Calculated properties

ScNiAs [F-43m], biaxial ε_∥ = -0.5%, (001) plane | PET-OMat-S (machine-learned potential) | mean κ_lat (T = 300 K): 14.56 W/mK | 300 K lattice thermal conductivity (LTC) transverse to the c axis: 14.65 W/mK | lattice thermal conductivity in the c direction at room temperature: 14.39 W/mK | average lattice thermal conductivity of the isotopically pure crystal at room temperature: 15.02 W/mK
Ga2BP3 [I-4m2] | PET-OMAD-S (machine-learned potential) (remark: doubtful) | mean κ_lat (T = 300 K): 46.80 W/mK | 300 K lattice thermal conductivity (LTC) transverse to the c axis: 53.09 W/mK | average lattice thermal conductivity of the isotopically pure crystal at room temperature: 49.49 W/mK
α-quartz silicon dioxide | PET-MAD-S 1.6 (machine-learned potential) | mean κ_lat (T = 300 K): 6.502 W/mK | 300 K lattice thermal conductivity (LTC) transverse to the c axis: 4.895 W/mK | lattice thermal conductivity in the c direction at room temperature: 9.716 W/mK | average lattice thermal conductivity of the isotopically pure crystal at room temperature: 6.517 W/mK; vs observed: thermal conductivity 7.69 W/(m K) (quartz, average over directions), thermal conductivity 6.5 W/(m K) (α-quartz, single crystal, in the basal plane), thermal conductivity 10.4 W/(m K) (low quartz, single crystal, along c, 298 K)
SiGe [R3m] | PET-OMAD-S (machine-learned potential) | mean κ_lat (T = 300 K): 75.29 W/mK | 300 K lattice thermal conductivity (LTC) transverse to the c axis: 82.40 W/mK | lattice thermal conductivity in the c direction at room temperature: 61.07 W/mK | average lattice thermal conductivity of the isotopically pure crystal at room temperature: 98.81 W/mK
AlBP2 [P-4m2], biaxial ε_∥ = -1%, (001) plane | PET-OMAD-S (machine-learned potential) | mean κ_lat (T = 300 K): 98.86 W/mK | 300 K lattice thermal conductivity (LTC) transverse to the c axis: 108.1 W/mK | lattice thermal conductivity in the c direction at room temperature: 80.27 W/mK | average lattice thermal conductivity of the isotopically pure crystal at room temperature: 100.2 W/mK
cristobalite-type PNO [I212121] | PET-OMAD-S (machine-learned potential) | mean κ_lat (T = 300 K): 48.02 W/mK | average lattice thermal conductivity of the isotopically pure crystal at room temperature: 48.07 W/mK
NaAuO2 [Cmcm] | r²SCAN | mean κ_lat (T = 300 K): 6.382 W/mK | average lattice thermal conductivity of the isotopically pure crystal at room temperature: 6.389 W/mK
BeZnS2 [P-4m2], at a pressure of 6 GPa | PET-OMat-S (machine-learned potential) | mean κ_lat (T = 300 K): 31.50 W/mK | 300 K lattice thermal conductivity (LTC) transverse to the c axis: 35.57 W/mK | lattice thermal conductivity in the c direction at room temperature: 23.36 W/mK | average lattice thermal conductivity of the isotopically pure crystal at room temperature: 35.10 W/mK